crystal; case; theory; remark; ΔG‡ at 25 °C (maximum rise in G from the reactants or any prior minimum) [kJ/mol]; log10 of the Eyring rate constant per bond (s⁻¹) at 25 °C and 1 M etchant
hydrolytic cleavage of Si(OSiH3)(CH3)2-OSiH3 (model cluster for low-k SiOCH) at its Si–O bond with the aid of NH3 in aqueous medium; 3 additional explicit H₂O, etchant at 1 mol L⁻¹, associative reaction path; PBE0-D3(BJ)/SMD//B3LYP-D4; this method missed its lab check; 86.8; -2.4